Calculated properties

At the HSE06-D3(BJ) on r2SCAN+rVV10 geometries level, one Br guest atom on free-standing monolayer 1H-MoS2 with a top-and-bottom pair of V_S (closest possible) (remark: r2SCAN+rVV10 missed the one such barrier measured; bonds of the sheet break open; new bonds form within the sheet; partly strain, at r2SCAN+rVV10's lattice constant) shows a transition-state energy for permeation relative to the free atom of -0.21 eV, a transition-state energy for passing through the sheet, relative to ½ Br2 of 0.94 eV and an energy at the highest point of the path through the sheet, relative to an adatom on the pristine sheet of 0.53 eV.